Simulation summary

According to PET-OMAD-S (machine-learned potential), Nb4Si3C [Pm-3m] (remark: doubtful: the cell and its end members may not have kept one structure) has a mixing energy relative to NbC and NbSi in the Fm-3m structure of 263.5 meV atom⁻¹.